Compound & Functional & B/G & P-wave velocity V_P [km/s] & Shear wave velocity [km/s] & Debye-averaged speed of sound [km/s] & T_D [K] & Minimum lattice contribution to the thermal conductivity [W/m·K] \\
\hline
GaInO3 II & r2SCAN & 2.38 & 6.78 & 3.52 & 3.94 & 519 & 1.5 \\